Relaxed structures from a DFT study of interstitial F in Ge4SeS3 (P-1)

They can include metastable forms and reference structures, such as a clean host or a free molecule. Learned potentials proposed many of the starting structures, and made any amorphous part.

A periodic cell (FGe72S54Se18, charge -1), relaxed in r2SCAN+rVV10:
145
Lattice="6.8548 8.5378 -10.6638 6.9353 8.5062 10.6651 10.3842 -8.4173 -10.6642" pbc="T T T"
Ge 14.514 1.302 -17.274
F 14.372 -0.564 -16.507
Ge 16.446 1.87 -14.579
Ge 13.08 4.71 -14.623
Ge 18.826 4.778 -14.623
Se 14.388 -3.429 -14.436
Ge 14.108 -0.852 -14.427
Se 13.25 2.165 -14.363
Se 18.97 2.252 -14.397
S 16.535 -0.526 -14.288
S 15.442 5.103 -14.319
S 21.2 5.14 -14.332
S 10.306 2.239 -12.272
S 12.579 5.063 -12.265
S 11.484 -3.42 -12.224
S 16.082 2.28 -12.193
S 18.349 5.102 -12.248
Ge 10.193 4.656 -11.99
Ge 11.362 -1.006 -11.856
S 13.747 -0.582 -11.896
Ge 15.964 4.699 -11.947
Ge 12.516 7.488 -11.944
Ge 18.295 7.517 -11.909
Ge 13.707 1.83 -11.801
Ge 9.279 -1.634 -9.459
Ge 15.013 -1.605 -9.467
Ge 8.189 3.93 -9.485
Ge 10.444 -7.345 -9.384
Ge 13.916 4.018 -9.418
Ge 19.693 4.046 -9.396
Ge 10.531 6.792 -9.409
Ge 16.223 6.846 -9.385
Ge 22.032 6.83 -9.412
Ge 12.751 -4.521 -9.332
Ge 11.649 1.152 -9.347
Ge 17.411 1.196 -9.339
S 8.168 6.361 -9.172
S 10.357 -4.924 -9.057
S 9.256 0.771 -9.095
S 11.54 3.571 -9.082
S 17.313 3.623 -9.059
S 13.84 6.435 -9.102
S 10.345 9.209 -9.09
S 16.096 9.266 -9.115
S 12.65 -2.099 -9.033
S 15.024 0.811 -9.028
S 19.652 6.455 -9.041
S 21.898 9.216 -8.996
S 5.442 6.093 -7.17
S 7.374 -4.65 -7.09
S 6.388 0.695 -7.053
Se 9.76 -2.014 -6.95
S 12.162 0.735 -6.989
Se 8.622 3.59 -6.972
S 11.006 6.379 -7.03
S 16.701 6.449 -7.034
Se 18.923 9.369 -6.956
Se 15.536 -2.025 -6.934
Se 14.391 3.635 -6.924
Se 7.435 9.157 -6.927
Se 13.201 9.268 -6.946
Ge 6.549 -1.748 -6.784
Ge 5.482 3.771 -6.84
Ge 7.712 6.608 -6.802
Ge 9.736 -4.538 -6.718
Ge 12.27 -1.673 -6.681
Ge 8.737 1.056 -6.721
Ge 14.534 1.101 -6.669
Ge 11.13 3.986 -6.717
Ge 16.895 4.062 -6.702
Ge 13.375 6.746 -6.725
Ge 19.087 6.829 -6.683
Ge 9.923 9.605 -6.717
Ge 15.716 9.653 -6.739
Ge 8.439 -1.033 -3.977
Ge 14.215 -0.997 -3.964
Ge 5.013 1.878 -3.969
Ge 10.801 1.895 -3.979
Ge 16.579 1.926 -3.956
Ge 7.25 4.639 -3.982
Ge 13.049 4.656 -3.979
Ge 9.607 7.557 -3.976
Ge 15.443 7.572 -3.961
Ge 11.856 10.312 -3.986
Ge 17.678 10.302 -3.972
Ge 14.229 13.227 -3.977
Ge 18.819 4.693 -3.946
Se 5.18 -0.664 -3.767
Se 9.763 5.025 -3.758
Se 14.37 10.698 -3.754
Se 10.946 -0.635 -3.738
Se 16.721 -0.604 -3.731
S 7.389 2.237 -3.686
S 13.174 2.256 -3.674
S 18.946 2.286 -3.663
Se 15.559 5.041 -3.732
S 11.985 7.909 -3.696
S 16.6 13.588 -3.676
S 17.809 7.92 -3.608
S 2.281 -0.647 -1.609
S 8.039 -0.608 -1.612
S 13.811 -0.582 -1.593
S 4.533 2.181 -1.595
S 10.302 2.213 -1.615
S 16.081 2.238 -1.585
S 6.839 5.052 -1.616
S 12.621 5.072 -1.619
S 9.12 7.865 -1.605
S 14.901 7.897 -1.612
S 11.464 10.711 -1.616
S 13.74 13.54 -1.608
Ge 2.15 1.772 -1.304
Ge 7.913 1.813 -1.327
Ge 13.692 1.838 -1.305
Ge 4.459 4.611 -1.296
Ge 10.245 4.631 -1.269
Ge 6.72 7.473 -1.31
Ge 12.504 7.496 -1.335
Ge 14.861 10.309 -1.273
Ge 11.352 13.13 -1.308
Ge 16.037 4.651 -1.233
Ge 9.089 10.275 -1.249
Ge 13.695 15.955 -1.241
Ge 5.854 1.138 1.238
Ge 11.626 1.182 1.221
Ge 13.917 4.069 1.249
Ge 10.451 6.786 1.239
Ge 12.828 9.543 1.246
Ge 8.171 3.945 1.307
S 11.52 3.599 1.526
S 13.816 6.505 1.483
S 12.739 11.952 1.463
S 5.78 3.545 1.59
S 8.072 6.364 1.589
S 10.419 9.195 1.564
S 2.908 3.477 3.676
S 8.707 3.518 3.652
Se 10.959 6.401 3.718
S 7.553 9.182 3.671
Se 9.849 12.049 3.725
Ge 11.098 3.874 3.91
Ge 9.935 9.528 3.936
Ge 5.284 3.865 3.958
Ge 7.656 6.774 3.955
Ge 9.607 7.454 6.687

A periodic cell (FGe72S54Se18, charge +1), relaxed in r2SCAN+rVV10:
145
Lattice="6.8548 8.5378 -10.6638 6.9353 8.5062 10.6651 10.3842 -8.4173 -10.6642" pbc="T T T"
Ge 14.547 1.201 -17.389
Ge 14.247 -0.889 -14.627
Ge 16.427 1.894 -14.6
Ge 13.048 4.763 -14.637
Se 14.397 -3.418 -14.404
Se 13.234 2.231 -14.408
S 16.624 -0.499 -14.318
S 15.409 5.124 -14.34
S 21.309 5.132 -14.211
Ge 19.222 4.447 -13.993
S 11.488 -3.419 -12.265
S 13.76 -0.587 -12.259
S 10.33 2.231 -12.264
S 12.584 5.072 -12.259
S 16.043 2.298 -12.238
S 18.285 5.16 -12.109
Ge 11.37 -1 -11.969
Ge 10.201 4.65 -11.964
Ge 15.813 4.692 -11.995
Ge 13.663 1.818 -11.909
Ge 12.51 7.492 -11.914
Ge 10.487 -7.327 -9.43
Ge 12.815 -4.504 -9.392
Ge 9.309 -1.677 -9.429
Ge 15.081 -1.648 -9.433
Ge 11.632 1.168 -9.382
Ge 8.172 3.991 -9.428
Ge 13.893 4.021 -9.421
Ge 19.681 4.032 -9.361
Ge 10.47 6.807 -9.363
Ge 16.228 6.832 -9.352
Ge 17.403 1.178 -9.34
Ge 22.006 6.863 -9.34
S 10.419 -4.914 -9.133
S 12.704 -2.073 -9.139
S 9.249 0.747 -9.09
S 15.026 0.774 -9.081
S 11.522 3.594 -9.09
S 17.308 3.598 -9.062
S 8.082 6.402 -9.077
S 13.843 6.431 -9.076
S 19.623 6.444 -9.06
S 10.349 9.227 -9.091
S 16.115 9.252 -9.08
S 21.895 9.273 -9.084
S 7.535 -4.946 -7.036
Se 9.799 -2.076 -6.966
S 6.376 0.705 -7.026
S 12.139 0.754 -7.036
S 5.216 6.348 -7
S 10.976 6.39 -7.001
S 16.749 6.409 -6.999
Se 15.556 -2.039 -6.936
Se 8.603 3.586 -6.938
Se 14.379 3.619 -6.939
Se 7.441 9.241 -6.932
Se 13.205 9.272 -6.929
Se 18.982 9.294 -6.944
Ge 9.929 -4.616 -6.759
Ge 12.315 -1.662 -6.769
Ge 6.523 -1.702 -6.726
Ge 8.755 1.055 -6.722
Ge 14.504 1.094 -6.719
Ge 5.353 3.952 -6.722
Ge 11.114 3.985 -6.716
Ge 16.882 4.009 -6.694
Ge 7.596 6.714 -6.708
Ge 13.349 6.745 -6.704
Ge 19.121 6.771 -6.692
Ge 9.946 9.645 -6.734
Ge 15.711 9.659 -6.71
F 11.463 -3.382 -4.667
Ge 8.433 -1.003 -3.963
Ge 5.035 1.877 -3.962
Ge 10.807 1.914 -3.973
Ge 16.58 1.912 -3.964
Ge 7.275 4.635 -3.964
Ge 13.063 4.652 -3.976
Ge 18.819 4.688 -3.967
Ge 15.431 7.562 -3.976
Ge 17.661 10.327 -3.974
Ge 14.182 -0.959 -3.938
Ge 9.685 7.513 -3.94
Ge 11.922 10.275 -3.94
Ge 14.264 13.197 -3.949
Se 5.178 -0.653 -3.739
Se 10.942 -0.593 -3.735
Se 16.699 -0.632 -3.726
S 7.41 2.234 -3.67
S 13.191 2.249 -3.679
S 18.954 2.279 -3.673
Se 9.789 5.008 -3.736
Se 15.569 5.034 -3.749
S 12.049 7.877 -3.661
S 17.8 7.93 -3.674
Se 14.42 10.674 -3.735
S 16.62 13.584 -3.669
Se 8.633 10.563 -3.63
S 2.264 -0.644 -1.601
S 8.031 -0.606 -1.597
S 13.785 -0.555 -1.578
S 4.542 2.183 -1.599
S 10.321 2.209 -1.599
S 16.096 2.234 -1.597
S 6.863 5.043 -1.597
S 12.658 5.04 -1.599
S 9.187 7.775 -1.554
S 14.945 7.871 -1.598
S 11.571 10.621 -1.518
S 13.843 13.519 -1.546
Ge 11.413 -0.866 -1.264
Ge 2.151 1.782 -1.317
Ge 7.925 1.816 -1.309
Ge 13.709 1.878 -1.312
Ge 4.483 4.598 -1.254
Ge 6.762 7.449 -1.29
Ge 12.569 7.455 -1.294
Ge 10.284 4.621 -1.236
Ge 16.049 4.653 -1.248
Ge 14.897 10.28 -1.239
Ge 13.696 15.953 -1.232
Ge 9.235 10.116 -0.989
Ge 11.564 13.005 -0.997
Ge 5.87 1.124 1.241
Ge 11.63 1.157 1.242
Ge 10.466 6.76 1.234
Ge 8.198 3.935 1.3
Ge 13.963 3.971 1.282
Ge 12.831 9.597 1.273
S 12.707 12.042 1.548
S 5.811 3.538 1.573
S 11.569 3.565 1.573
S 8.088 6.356 1.583
S 13.861 6.393 1.574
S 10.419 9.2 1.55
S 2.937 3.5 3.639
S 8.713 3.522 3.659
Se 10.949 6.411 3.723
S 7.549 9.162 3.665
Se 9.781 12.048 3.759
Ge 5.304 3.85 3.932
Ge 11.088 3.881 3.948
Ge 9.918 9.515 3.943
Ge 7.68 6.752 3.951
Ge 9.608 7.451 6.699

A periodic cell (FGe72S54Se18, atomic moments summing to 0.6 μB), relaxed in r2SCAN+rVV10:
145
Lattice="6.8548 8.5378 -10.6638 6.9353 8.5062 10.6651 10.3842 -8.4173 -10.6642" pbc="T T T"
Ge 14.544 1.186 -17.367
Ge 14.258 -0.89 -14.639
Ge 16.49 1.867 -14.599
Ge 13.069 4.769 -14.617
Ge 18.882 4.756 -14.615
Se 14.4 -3.408 -14.421
Se 13.217 2.244 -14.389
S 16.63 -0.533 -14.324
S 15.446 5.12 -14.326
S 21.244 5.139 -14.29
S 11.479 -3.402 -12.267
S 13.754 -0.583 -12.272
S 18.363 5.097 -12.254
S 10.31 2.244 -12.245
S 16.067 2.271 -12.238
S 12.586 5.067 -12.248
Ge 11.361 -0.988 -11.993
Ge 10.193 4.669 -11.96
Ge 15.975 4.694 -11.967
Ge 13.692 1.827 -11.908
Ge 12.523 7.484 -11.9
Ge 18.305 7.51 -11.907
F 13.267 -4.857 -9.839
Ge 10.476 -7.337 -9.423
Ge 9.263 -1.634 -9.443
Ge 15.078 -1.619 -9.431
Ge 17.408 1.18 -9.354
Ge 8.125 3.99 -9.415
Ge 13.894 4.019 -9.428
Ge 19.683 4.036 -9.417
Ge 10.481 6.78 -9.363
Ge 16.239 6.824 -9.361
Ge 22.014 6.847 -9.355
Ge 11.624 1.183 -9.348
S 10.21 -4.917 -9.102
S 12.664 -1.851 -9.115
S 9.229 0.777 -9.076
S 15.023 0.783 -9.054
S 11.517 3.606 -9.083
S 17.306 3.6 -9.082
S 8.08 6.407 -9.067
S 13.849 6.431 -9.063
S 19.626 6.455 -9.074
S 10.384 9.182 -9.072
S 16.128 9.247 -9.075
S 21.902 9.268 -9.067
Ge 12.346 -4.112 -8.497
S 7.459 -4.935 -6.975
S 6.37 0.709 -6.998
S 12.11 0.833 -6.966
S 5.207 6.358 -6.997
S 10.993 6.371 -6.994
S 16.761 6.406 -7.005
Se 9.718 -2.008 -6.936
Se 8.605 3.604 -6.924
Se 14.39 3.627 -6.936
Se 20.155 3.639 -6.931
Se 7.476 9.267 -6.93
Se 13.221 9.266 -6.929
Se 18.986 9.285 -6.94
Ge 9.794 -4.546 -6.674
Ge 6.505 -1.693 -6.711
Ge 12.221 -1.54 -6.675
Ge 8.737 1.076 -6.699
Ge 14.513 1.113 -6.687
Ge 5.343 3.952 -6.697
Ge 11.118 3.975 -6.705
Ge 16.902 4.003 -6.714
Ge 7.576 6.731 -6.702
Ge 13.361 6.734 -6.69
Ge 19.133 6.758 -6.705
Ge 10.029 9.433 -6.704
Ge 15.735 9.654 -6.707
Ge 10.81 1.899 -3.952
Ge 16.587 1.922 -3.971
Ge 13.045 4.664 -3.952
Ge 18.825 4.693 -3.964
Ge 15.412 7.58 -3.967
Ge 8.444 -1.011 -3.942
Ge 14.235 -1.003 -3.939
Ge 5.026 1.892 -3.932
Ge 7.279 4.639 -3.944
Ge 9.647 7.541 -3.949
Ge 11.876 10.31 -3.924
Ge 17.645 10.351 -3.949
Ge 14.246 13.231 -3.948
Se 15.558 5.05 -3.756
Se 5.185 -0.641 -3.717
Se 10.958 -0.634 -3.735
Se 16.736 -0.605 -3.731
S 13.183 2.26 -3.657
S 18.952 2.285 -3.689
Se 9.793 5.014 -3.733
S 17.783 7.945 -3.681
Se 8.609 10.651 -3.689
Se 14.387 10.702 -3.72
S 16.619 13.582 -3.656
S 7.406 2.236 -3.648
S 12.019 7.907 -3.648
S 2.279 -0.644 -1.589
S 8.042 -0.61 -1.577
S 13.822 -0.583 -1.577
S 4.527 2.202 -1.579
S 10.326 2.214 -1.585
S 16.095 2.248 -1.603
S 6.876 5.04 -1.588
S 12.648 5.06 -1.582
S 9.152 7.86 -1.578
S 14.923 7.894 -1.592
S 11.469 10.712 -1.561
S 13.754 13.545 -1.575
Ge 2.125 1.796 -1.308
Ge 7.937 1.817 -1.296
Ge 13.713 1.842 -1.304
Ge 16.045 4.671 -1.273
Ge 6.767 7.451 -1.301
Ge 12.538 7.48 -1.294
Ge 11.368 13.137 -1.273
Ge 4.475 4.634 -1.249
Ge 10.267 4.633 -1.242
Ge 9.092 10.274 -1.207
Ge 14.872 10.312 -1.237
Ge 13.705 15.961 -1.242
Ge 5.896 1.109 1.237
Ge 11.641 1.158 1.237
Ge 8.229 3.932 1.294
Ge 13.946 3.979 1.311
Ge 10.455 6.81 1.251
Ge 12.791 9.631 1.306
S 5.867 3.524 1.595
S 11.561 3.574 1.586
S 8.085 6.36 1.587
S 13.834 6.407 1.578
S 10.403 9.226 1.604
S 12.685 12.053 1.596
S 8.741 3.514 3.661
Se 5.161 6.346 3.725
Se 10.934 6.408 3.739
S 7.535 9.178 3.667
S 3.198 3.301 3.939
Ge 5.538 3.827 3.964
Ge 11.102 3.882 3.964
Ge 7.665 6.775 3.952
Ge 9.909 9.532 3.976
Ge 9.617 7.45 6.72

A periodic cell (FGe32S24Se8, charge -1), relaxed in r2SCAN+rVV10 with forces of up to 0.11 eV/Å left:
65
Lattice="2.3529 -11.3034 -0.0003 -11.5463 -0.0593 -0.0006 -3.515 2.8268 -10.6645" pbc="T T T"
Ge -6.852 -7.462 -9.484
Ge -1.094 -7.391 -9.398
S -6.896 -5.03 -9.359
Ge -4.494 -4.607 -9.436
Ge -2.255 -1.738 -9.393
Ge -10.286 -4.632 -9.319
Ge -8.026 -1.805 -9.349
Ge -11.472 1.013 -9.328
Ge -5.712 1.04 -9.323
S -9.218 -7.866 -9.061
S -12.688 -5.033 -9.057
S -4.631 -2.202 -9.065
S -3.461 -7.845 -9.042
S -10.404 -2.218 -9.002
S -13.869 0.617 -9.015
S -8.097 0.618 -9.03
S -9.725 -5.036 -6.985
S -4.003 -5.013 -7.022
S -10.948 0.613 -6.956
S -5.173 0.629 -6.976
Se -6.368 -7.79 -6.932
Se -0.575 -7.764 -6.91
Ge -7.288 -4.756 -6.915
Se -7.513 -2.199 -6.873
Se -1.764 -2.119 -6.877
Ge -9.598 -7.43 -6.678
Ge -3.864 -7.401 -6.661
Ge -1.626 -4.648 -6.69
Ge -5.013 -1.788 -6.676
Ge -8.572 0.985 -6.667
Ge -2.806 1.015 -6.65
Ge -10.803 -1.79 -6.633
F -7.186 -4.757 -4.601
Ge -7.598 -6.785 -4.039
Ge -5.274 -3.946 -4.049
Ge -9.828 -9.54 -3.92
Ge -4.173 -9.527 -3.938
Ge -1.921 -6.719 -3.93
Ge -3.095 -1.186 -3.879
Ge -11.297 -3.789 -3.809
Ge -9.037 -0.967 -3.797
S -1.78 -9.142 -3.657
Se -5.062 -6.48 -3.687
Se -10.96 -6.346 -3.728
Se -6.45 -0.755 -3.725
S -7.475 -9.305 -3.564
Se -12.144 -0.762 -3.65
S -2.809 -3.53 -3.508
S -9.023 -3.297 -3.472
S -8.079 -6.285 -1.654
S -5.865 -3.549 -1.677
S -4.605 -9.243 -1.562
S 1.152 -9.112 -1.578
S -2.238 -6.344 -1.546
S -3.53 -0.678 -1.545
S -0.081 -3.461 -1.414
S -9.306 -0.654 -1.415
Ge -1.255 -9.543 -1.322
Ge -10.427 -6.742 -1.274
Ge -8.23 -3.899 -1.262
Ge -5.917 -1.153 -1.273
Ge -7.022 -9.545 -1.226
Ge -4.604 -6.822 -1.171
Ge -2.442 -3.92 -1.183
Ge -0.142 -1.037 -1.122

A periodic cell (FGe72S54Se18, charge -1), relaxed in r2SCAN+rVV10 with forces of up to 0.12 eV/Å left:
145
Lattice="6.8548 8.5378 -10.6638 6.9353 8.5062 10.6651 10.3842 -8.4173 -10.6642" pbc="T T T"
Se 17.814 0.844 -17.631
Ge 14.592 1.164 -17.399
F 16.973 3.858 -15.262
Ge 16.582 1.823 -14.713
Ge 18.896 4.674 -14.738
Ge 14.396 -0.928 -14.621
Ge 12.886 4.85 -14.522
Se 13.205 2.295 -14.407
S 15.139 5.372 -14.176
S 18.302 5.069 -12.374
S 11.523 -3.404 -12.276
S 13.813 -0.566 -12.28
S 16.083 2.336 -12.341
S 10.307 2.244 -12.219
S 12.479 5.095 -12.154
Ge 11.425 -0.98 -11.981
Ge 13.74 1.861 -11.958
Ge 18.278 7.465 -11.957
Ge 10.117 4.665 -11.905
Ge 15.94 4.722 -11.95
Ge 12.461 7.531 -11.841
Ge 10.477 -7.356 -9.507
Ge 12.83 -4.505 -9.46
S 10.43 -4.922 -9.38
Ge 9.33 -1.7 -9.38
Ge 15.09 -1.649 -9.435
Ge 11.641 1.132 -9.354
Ge 17.414 1.163 -9.365
Ge 8.141 3.945 -9.389
Ge 13.903 3.994 -9.414
Ge 19.678 4.022 -9.42
Ge 16.235 6.814 -9.355
Ge 22.008 6.834 -9.373
Ge 10.461 6.777 -9.335
S 12.717 -2.094 -9.123
S 15.028 0.767 -9.066
S 11.531 3.549 -9.06
S 17.303 3.585 -9.088
S 19.62 6.437 -9.067
S 10.361 9.2 -9.068
S 16.134 9.239 -9.059
S 21.903 9.256 -9.12
S 9.258 0.722 -9.038
S 8.081 6.371 -9.039
S 13.848 6.412 -9.042
S 7.613 -4.976 -7.014
S 6.394 0.678 -6.98
S 12.166 0.703 -7.001
S 5.211 6.344 -7.005
S 10.992 6.358 -6.987
S 16.77 6.394 -6.998
Ge 10.037 -4.672 -6.935
Se 9.815 -2.121 -6.92
Se 8.624 3.568 -6.902
Se 14.395 3.596 -6.926
Se 13.224 9.254 -6.916
Se 19.007 9.283 -6.931
Ge 6.543 -1.725 -6.684
Ge 12.32 -1.713 -6.732
Ge 8.763 1.043 -6.672
Ge 14.53 1.069 -6.696
Ge 5.354 3.941 -6.693
Ge 11.135 3.951 -6.694
Ge 16.905 3.988 -6.718
Ge 7.574 6.733 -6.689
Ge 13.359 6.729 -6.679
Ge 19.14 6.76 -6.698
Ge 9.935 9.637 -6.709
Ge 15.737 9.642 -6.694
Ge 16.599 1.887 -3.983
Ge 18.839 4.687 -3.965
Ge 15.45 7.548 -3.959
Ge 14.265 -1.128 -3.926
Ge 5.062 1.864 -3.947
Ge 10.813 1.878 -3.948
Ge 13.071 4.634 -3.935
Ge 7.27 4.659 -3.89
Ge 9.656 7.529 -3.925
Ge 11.881 10.307 -3.9
Ge 17.653 10.351 -3.927
Ge 14.216 13.209 -3.913
Ge 8.303 -0.842 -3.827
Se 5.182 -0.668 -3.691
Se 10.886 -0.638 -3.74
S 13.189 2.223 -3.66
S 18.967 2.276 -3.667
Se 4.032 4.96 -3.72
Se 9.794 5 -3.708
Se 15.581 5.023 -3.727
S 17.817 7.942 -3.662
Se 8.73 10.56 -3.705
Se 14.395 10.684 -3.705
S 7.414 2.242 -3.617
S 6.363 7.696 -3.598
S 12.032 7.892 -3.646
S 11.017 13.475 -3.582
S 16.589 13.584 -3.611
S 2.279 -0.64 -1.556
S 13.806 -0.636 -1.586
S 4.549 2.167 -1.585
S 10.324 2.201 -1.577
S 16.103 2.195 -1.632
S 12.662 5.046 -1.57
S 14.951 7.868 -1.593
S 7.986 -0.516 -1.46
S 6.9 4.977 -1.506
S 9.207 7.811 -1.546
S 11.521 10.672 -1.521
S 13.812 13.518 -1.532
Ge 2.159 1.783 -1.315
Ge 13.714 1.789 -1.316
Ge 6.805 7.406 -1.273
Ge 12.563 7.468 -1.299
Ge 11.419 13.108 -1.264
Ge 7.919 1.885 -1.242
Ge 4.516 4.584 -1.227
Ge 10.292 4.614 -1.231
Ge 16.095 4.615 -1.206
Ge 9.139 10.237 -1.219
Ge 14.883 10.281 -1.228
Ge 13.706 15.937 -1.221
Ge 5.876 1.109 1.267
Ge 11.648 1.135 1.251
Ge 8.214 3.925 1.33
Ge 13.993 3.944 1.322
Ge 10.481 6.787 1.267
Ge 12.811 9.601 1.326
S 5.82 3.525 1.615
S 11.6 3.55 1.615
S 8.111 6.347 1.608
S 13.893 6.364 1.616
S 10.421 9.204 1.628
S 12.703 12.018 1.614
S 2.923 3.491 3.611
S 8.736 3.511 3.689
Se 5.183 6.372 3.729
S 7.55 9.163 3.666
Se 9.78 12.053 3.737
Se 10.968 6.394 3.756
Ge 5.292 3.848 3.967
Ge 11.109 3.867 3.981
Ge 7.692 6.759 3.968
Ge 9.915 9.528 3.986
Ge 9.599 7.436 6.744
Se 6.375 7.783 6.948

A periodic cell (FGe32S24Se8, charge +1), relaxed in r2SCAN+rVV10 with forces of up to 0.36 eV/Å left:
65
Lattice="2.3529 -11.3034 -0.0003 -11.5463 -0.0593 -0.0006 -3.515 2.8268 -10.6645" pbc="T T T"
F -3.947 -5.047 -10.064
Ge -12.581 -7.496 -9.492
Ge -8.064 -1.761 -9.473
Ge -6.78 -7.503 -9.445
Ge -10.278 -4.64 -9.397
Ge -13.748 -1.853 -9.439
Ge -11.448 0.983 -9.387
Ge -5.698 1.016 -9.381
S -9.154 -7.887 -9.114
S -3.416 -7.881 -9.13
S -12.63 -5.074 -9.085
S -10.425 -2.223 -9.098
S -13.851 0.556 -9.096
S -8.104 0.654 -9.092
S -6.945 -4.997 -8.977
S -4.662 -2.127 -9.004
Ge -4.857 -4.31 -8.732
Se -6.308 -7.823 -6.954
Se -0.524 -7.814 -6.999
S -9.804 -5.054 -7.008
S -10.95 0.607 -7.021
S -5.199 0.712 -6.992
S -3.923 -5.063 -6.87
Se -1.735 -2.153 -6.949
Se -7.594 -2.107 -6.922
Ge -3.796 -7.571 -6.762
Ge -9.578 -7.474 -6.731
Ge -1.461 -4.646 -6.724
Ge -10.781 -1.788 -6.706
Ge -8.579 0.953 -6.7
Ge -2.781 0.984 -6.715
Ge -7.529 -4.605 -6.486
Ge -5.147 -1.615 -6.45
Ge -9.886 -9.571 -4.004
Ge -4.11 -9.517 -4.007
Ge -7.668 -6.793 -3.978
Ge -1.872 -6.768 -4.016
Ge -11.075 -3.929 -3.995
Ge -5.29 -3.875 -3.959
Ge -8.866 -1.13 -3.979
Ge -3.051 -1.127 -3.976
S -1.733 -9.178 -3.765
Se -10.909 -6.449 -3.823
Se -5.159 -6.397 -3.8
Se -12.097 -0.798 -3.771
Se -6.341 -0.741 -3.771
S -7.508 -9.193 -3.709
S -8.692 -3.545 -3.707
S -2.91 -3.53 -3.703
S 1.172 -9.166 -1.661
S -4.585 -9.175 -1.643
S -8.021 -6.38 -1.623
S -2.272 -6.348 -1.648
S -5.771 -3.539 -1.597
S 0 -3.528 -1.625
S -9.228 -0.718 -1.613
S -3.44 -0.726 -1.624
Ge -6.981 -9.591 -1.354
Ge -1.243 -9.58 -1.401
Ge -2.396 -3.938 -1.366
Ge -10.429 -6.795 -1.319
Ge -4.64 -6.755 -1.327
Ge -8.167 -3.971 -1.342
Ge -11.604 -1.167 -1.278
Ge -5.796 -1.126 -1.267

A periodic cell (FGe32S24Se8, charge +1), relaxed in r2SCAN+rVV10 with forces of up to 0.32 eV/Å left:
65
Lattice="2.3529 -11.3034 -0.0003 -11.5463 -0.0593 -0.0006 -3.515 2.8268 -10.6645" pbc="T T T"
Ge -12.572 -7.451 -9.501
Ge -6.879 -7.376 -9.422
Ge -10.248 -4.599 -9.38
Ge -8.035 -1.751 -9.411
Ge -2.272 -1.711 -9.415
Ge -11.474 1.029 -9.392
Ge -5.727 1.007 -9.405
Ge -4.53 -4.571 -9.313
S -3.45 -7.83 -9.207
S -12.655 -5.014 -9.181
S -9.234 -7.841 -9.13
S -6.915 -4.967 -9.06
S -10.401 -2.187 -9.091
S -4.639 -2.164 -9.066
S -13.874 0.642 -9.106
S -8.113 0.671 -9.082
S -5.187 0.694 -7.055
Se -6.366 -7.753 -6.959
Se -0.599 -7.715 -6.997
S -9.769 -5.023 -7.021
S -3.965 -4.991 -7.018
Se -1.768 -2.074 -6.951
S -10.953 0.641 -7.031
Se -7.544 -2.113 -6.923
Ge -9.625 -7.428 -6.759
Ge -3.848 -7.4 -6.764
Ge -1.574 -4.605 -6.763
Ge -7.404 -4.639 -6.688
Ge -10.807 -1.758 -6.729
Ge -5.039 -1.704 -6.702
Ge -8.583 1.021 -6.713
Ge -2.813 1.07 -6.74
F -2.401 -6.191 -4.668
Ge -9.897 -9.538 -3.963
Ge -4.189 -9.437 -3.974
Ge -7.693 -6.759 -3.971
Ge -5.389 -3.794 -3.991
Ge -8.898 -1.082 -3.969
Ge -11.182 -3.847 -3.94
Ge -3.123 -1.019 -3.943
Se -5.221 -6.333 -3.765
Se -12.135 -0.759 -3.768
S -7.519 -9.159 -3.684
S -8.802 -3.499 -3.665
S -3.009 -3.416 -3.703
Se -6.369 -0.663 -3.741
S -1.765 -9.199 -3.63
Se -10.875 -6.415 -3.621
Ge -1.54 -7.041 -3.356
S -4.648 -9.113 -1.609
S -7.997 -6.322 -1.57
S -5.855 -3.464 -1.621
S -0.102 -3.442 -1.586
S -9.266 -0.67 -1.594
S 1.282 -9.201 -1.532
S -2.387 -6.258 -1.462
S -3.455 -0.763 -1.53
Ge -7.032 -9.556 -1.317
Ge -4.825 -6.727 -1.279
Ge -8.226 -3.894 -1.308
Ge -2.491 -3.725 -1.349
Ge -11.64 -1.076 -1.261
Ge -5.875 -1.061 -1.242
Ge -10.266 -6.866 -0.965
Ge -1 -9.751 -0.826

A periodic cell (FGe32S24Se8, charge +1), relaxed in r2SCAN+rVV10 with forces of up to 0.31 eV/Å left:
65
Lattice="2.3529 -11.3034 -0.0003 -11.5463 -0.0593 -0.0006 -3.515 2.8268 -10.6645" pbc="T T T"
Ge -6.86 -7.389 -9.358
Ge -1.096 -7.352 -9.409
Ge -2.273 -1.749 -9.364
Ge -10.306 -4.63 -9.277
Ge -4.559 -4.614 -9.283
Ge -8.013 -1.728 -9.334
Ge -11.48 1.041 -9.313
Ge -5.725 1.043 -9.319
S -3.465 -7.834 -9.105
S -9.235 -7.835 -9.045
S -12.739 -5.016 -9.028
S -6.938 -4.986 -8.995
S -10.412 -2.19 -9.015
S -4.651 -2.194 -9.025
S -13.876 0.617 -9.033
S -8.108 0.7 -9.011
S -10.97 0.64 -6.96
Se -6.36 -7.769 -6.895
Se -0.584 -7.762 -6.899
S -9.81 -5.01 -6.902
S -4.003 -5.024 -6.949
Se -1.775 -2.11 -6.872
S -5.175 0.639 -6.945
Se -7.555 -2.106 -6.836
Ge -9.614 -7.408 -6.679
Ge -3.838 -7.429 -6.747
Ge -1.637 -4.63 -6.672
Ge -10.806 -1.773 -6.673
Ge -5.043 -1.775 -6.662
Ge -8.604 1.016 -6.656
Ge -2.781 1.008 -6.668
Ge -7.435 -4.632 -6.633
Ge -3.96 -9.674 -4.215
Ge -1.749 -6.859 -4.207
Ge -9.935 -9.546 -3.953
Ge -7.832 -6.755 -3.925
Se -5.251 -6.344 -3.898
Ge -11.133 -3.863 -3.931
Ge -5.368 -3.737 -3.905
Ge -8.883 -1.086 -3.923
Ge -3.094 -1.065 -3.933
S -1.643 -9.236 -3.703
S -7.564 -9.135 -3.655
Se -10.902 -6.4 -3.706
Se -12.124 -0.759 -3.712
Se -6.326 -0.819 -3.697
S -8.773 -3.476 -3.593
S -2.991 -3.478 -3.645
Ge -4.324 -7.071 -1.891
S -4.557 -9.263 -1.706
S -2.253 -6.352 -1.673
S 1.192 -9.146 -1.558
S -8.124 -6.313 -1.56
S -0.097 -3.475 -1.555
S -5.825 -3.516 -1.534
S -3.45 -0.706 -1.539
S -9.272 -0.637 -1.547
Ge -1.191 -9.588 -1.263
Ge -7.05 -9.531 -1.308
Ge -2.491 -3.85 -1.297
Ge -10.46 -6.784 -1.183
Ge -8.231 -3.895 -1.236
Ge -11.659 -1.102 -1.212
Ge -5.838 -1.11 -1.171
F -5.279 -6.393 -0.562
